- TiWB2 (Amm2), neutral Ti vacancy, 28-atom cell: DFT (r2SCAN) mean radial shift ⟨Δr⟩ of the defect's first neighbours (negative if inward) -0.016 Å, maximum displacement of a host atom from its unrelaxed position 0.043 Å